- LaRh₂SiAs (space group I4mm, #107): DFT-PBEsol C33 208.3 GPa, C44 88.28 GPa, direction-averaged Drude plasma frequency 3.587 eV, ωp (basal plane) 3.127 eV, bare c-axis plasma frequency ωp,c 4.365 eV, ⟨ρλ⟩ (orientational average) 15.27 10⁻¹⁶ Ω m²